{"formula": "monoclinic Co1 F1 O3 V1", "sg": "No. 7", "xc": "r2SCAN+U", "D_calc [g/cm³]": 4.59, "energy relative to competing phases [meV per atom]": 26}
{"formula": "V2Ni3Pt3", "sg": "R-3m", "xc": "r2SCAN", "D_calc [g/cm³]": 13.61, "energy relative to competing phases [meV per atom]": 72, "crystal binding energy relative to isolated atoms [eV atom⁻¹]": 5.37, "DOS(E_F) [per eV per atom]": 1.09}
{"formula": "orthorhombic As2 K2 Pd1", "sg": "No. 63", "xc": "r2SCAN", "D_calc [g/cm³]": 3.94, "crystal binding energy relative to isolated atoms [eV atom⁻¹]": 2.94}
{"formula": "orthorhombic KCaCl₃ (potassium calcium trichloride)", "sg": "No. 62", "lab value": "density 2.155 g/cm³ (chlorocalcite, X-ray cell)", "xc": "r2SCAN+rVV10", "D_calc [g/cm³]": 2.21, "energy relative to competing phases [meV per atom]": -6, "crystal binding energy relative to isolated atoms [eV atom⁻¹]": 4.04}